trigonal Sn3C2Ge (No. 156), ε_biax = -1.2% in the (0001) plane / PBEsol (remark: doubtful) / E(ε) − E(0) 3.681 meV/atom